Calculated properties

AuLaSi (space group P6_3/mmc, No. 194), copper substituting for gold (Cu_{Au}), 12.5% Cu by HSE06 → density of states within about 0.4 eV of the Fermi level 0.378 states/eV per atom
1T-HfTe2 (space group P-3m1, No. 164), antimony substituting for tellurium (Sb_{Te}), 1 in 18 by optB88-vdW → density of states within about 0.4 eV of the Fermi level 0.259 states/eV per atom
Al2PAs (space group P-6m2, No. 187), germanium substituting for arsenic (Ge_{As}), 1 in 9 by TM → density of states within about 0.4 eV of the Fermi level 0.209 states/eV per atom
Mo2WTaSe8 (space group Imm2, No. 44) by HISS → density of states within about 0.4 eV of the Fermi level 0.167 states/eV per atom
Nb5Si3 (space group Fmmm, No. 69), bismuth substituting for silicon (Bi_{Si}) (site 3 of 3), 1 in 12 by r2SCAN → density of states within about 0.4 eV of the Fermi level 0.437 states/eV per atom
Ni2TiSc (space group P4/mmm, No. 123), platinum substituting for nickel (Pt_{Ni}), 25% Pt by OFR2 → density of states within about 0.4 eV of the Fermi level 0.872 states/eV per atom
V2TiTaSi2 (space group P4mm, No. 99) by r2SCAN → density of states within about 0.4 eV of the Fermi level 0.455 states/eV per atom
CaPtAl (space group P4/nmm) by r2SCAN → density of states within about 0.4 eV of the Fermi level 0.488 states/eV per atom